First-principles data

According to G0W0 from r2SCAN (with r2SCAN's spin-orbit coupling added), rhombohedral Y2Se3 in R-3m, No. 166 has a smallest direct bandgap in single-shot GW (G₀W₀) with spin–orbit effects of 3.55 eV and a calculated direct QP gap minus fundamental QP gap (G_0W_0, SOC included) of 0.58 eV.
According to G0W0 from r2SCAN (with r2SCAN's spin-orbit coupling added), Ac5Sb4F3 in P-1 has a smallest direct bandgap in single-shot GW (G₀W₀) with spin–orbit effects of 0.47 eV and a calculated direct QP gap minus fundamental QP gap (G_0W_0, SOC included) of 0.14 eV.